crystal	symmetry	case	functional	remark	result
ScPtGa	No. 187	neutral B interstitial defect (B_i), vs. pure elements, 36 atoms/cell	r²SCAN+rVV10	doubtful: the cells may differ in a second way, such as a distortion that only some of them made, so their differences needn't come from the stated change	formation energy E_f -0.08 eV
Cd3Zn4O7	No. 8	-	r²SCANh	-	calculated widest band gap in the vicinity of the Fermi level 1.014 eV; calculated occupied-unoccupied gap 1.014 eV